{"formula": "TiO2 in the anatase structure", "case": "(100)-oriented film under -0.5% biaxial strain, space group Imma", "xc": "DFT-LDA", "remark": "not checked against measurements", "strain energy relative to the stress-free cell [meV per formula unit]": 1.6, "mean in-plane stress (positive if tensile) [GPa]": -1.7}
{"formula": "Te-doped InAs (F-43m, 5.6×10²⁰ cm⁻³, 3.12% of As sites substituted)", "case": "regular array of uncharged dopant atoms, r2SCAN+rVV10-optimized cell of the undoped host, spin-orbit effects omitted", "xc": "TASK on r²SCAN geometries", "remark": "the same calculation in HSE06 missed its lab check", "theoretical change in the band gap on doping (between the host-like band edges) [eV]": 0.025}
{"formula": "hydroxylated α-cristobalite SiO2(101) (single silanols, 4.9 OH/nm²)", "case": "surface O atom (bonded to Si, and to Si of the adsorbate; 0.3 Å below the adsorbate-free surface's top heavy atom) beside the adsorbed product of the step O-Si(nPr)Cl2* + H → O-Si(nPr)Cl* + HCl (earlier: Si(nPr)Cl3 binds at O-H and loses Cl as HCl), at a coverage of 0.61/nm²", "xc": "r²SCAN ΔSCF on r²SCAN+rVV10 geometries", "remark": "its lab check passed, but had no case like this; the product may have lower forms", "core-level O 1s binding energy (from the vacuum level of the adsorbate-free surface, calibrated to one measured line) [eV]": 537.84, "core-level O 1s binding-energy shift (relative to the substrate's own line) [eV]": -0.14, "initial-state part of the O 1s shift (relative to the substrate's own line) [eV]": 0.17, "final-state (screening) part of the O 1s shift (relative to the substrate's own line) [eV]": -0.31}
{"formula": "Ir thermal ALD on Ir(111) with Ir(C2H4)2(acac) as precursor and N2H4 as co-reactant", "case": "doses: 10 Pa for 2 s then 100 Pa for 10 s, with 5 s purges, acac: acetylacetonate", "xc": "a mean-field microkinetic model on r²SCAN+rVV10//rev-vdW-DF2 (worse than guessing on published processes)", "remark": "this model missed its lab check; the model has no sink for the precursor's carbon, so any that stays limits growth; self-limited growth", "net Ir growth per cycle (300 °C) [atoms/nm²]": 1.4, "net Ir growth per cycle (400 °C) [atoms/nm²]": 2.1}